Simulation summary

Σ19 (532)[-111] symmetric tilt grain boundary in CsCl-type RhAl by PBEsol + Landauer transport (remark: the same calculation in r2SCAN missed its lab check on pure metals' clean boundaries) → specific resistance 3.23 fΩ m², mean electron reflection probability 58.5 %, Landauer conductance per area 0.1808 ×10¹⁵ S/m²
H adsorbed on clean W(110), coverage 14.2 nm⁻², surface area of 0.85 nm² per cell by r2SCAN+rVV10 → number of broken back bonds in the cell 0.0
BuOH adsorbed on amorphous Si3N4 with 4.3 NH2 and 4.3 NH per nm², intact molecule, surface coverage 0.86 nm^-2 by r2SCAN+rVV10 (remark: one small patch, and a learned potential made the glass; the surface is metastable, as it has a lower form) → shortest hydrogen bond (O-H···N, from the adsorbate's H to the acceptor) 1.90 Å, largest change in O-H bond length on adsorption 0.028 Å, largest change in C-C bond length on adsorption 0.010 Å
amorphous indium gallium zinc oxide with an atomic ratio of In:Ga:Zn = 4:2:3, O atom (bonded to 3 In; 3.15 Å from the defect) at an O vacancy holding one H (charge -1; as H on metal; the missing O was bonded to 2 In and 1 Zn; nearest metals In at 1.7 Å, In at 2.1 Å, Zn at 2.1 Å, In at 3.4 Å and In at 3.5 Å) by r²SCAN (remark: such values missed their lab check; a learned potential made the glass; metals trap two of the electrons, and in HSE06 such forms are almost never as stable as charge +1; the sign means little, as η is near 1) → quadrupole coupling C_Q of ¹⁷O 3.34 MHz, field-gradient asymmetry η 0.97
free-standing (100) slab of monoclinic (P21/c) Hf0.5Zr0.5O2 with 6 cation layers, alternating Hf and Zr planes, 1 HCl adsorbed per 27 Å² cell on each surface by HSE06 on r2SCAN+rVV10 geometries (remark: not checked against measurements; sensitive to the arrangement of H; the k-mesh can miss a band edge) → ionisation energy (face with the higher vacuum level) 8.99 eV, ionisation energy (face with the lower vacuum level) 8.94 eV, electron affinity (face with the higher vacuum level) 4.06 eV, electron affinity (face with the lower vacuum level) 4.01 eV, calculated band gap (counting any surface states) 4.93 eV
clean Cu(100), ordered monolayer of the phosphonic acid C4H11O3P (R-PO(OH)2 → RPO3* + H2, R = butyl) by BEEF-vdW on rev-vdW-DF2 geometries (remark: not checked against measurements; a small difference, which magnifies errors) → reaction energy per added molecule (on going from 3.94 to 4.51 per nm², negative if favourable) 1.9 eV, reaction energy per added molecule (on going from 4.51 to 5.26 per nm², negative if favourable) 5.1 eV
underdense amorphous InGaZnO4 of density 5.53 g/cm³, Ga atom (bonded to 4 O; 3.77 Å from the defect) at interstitial H (charge +1; as a hydroxyl; nearest metals In at 2.5 Å, Zn at 2.6 Å, Zn at 2.8 Å, Ga at 2.9 Å and Zn at 3.2 Å) by LAK on r2SCAN geometries (remark: such values missed their lab check; a learned potential made the glass) → quadrupole coupling C_Q of ⁷¹Ga 22.4 MHz
interstitial H near the Si(001)/HfO2 interface, interface 1 (upper (001) face of Si, against HfO2), 3.7 Å deep in Si, 2 bonded Si neighbours when charged +1, 1 when charged -1 by HSE06 (remark: one site in one model; its depth differs with its charge) → net spin moment (charge state -1) 0.00 μB, length of the H atom's shortest bond, to Si (charge state -1) 1.695 Å, intrinsic atomic orbital (IAO) charge of the H atom (charge state -1) -0.24 e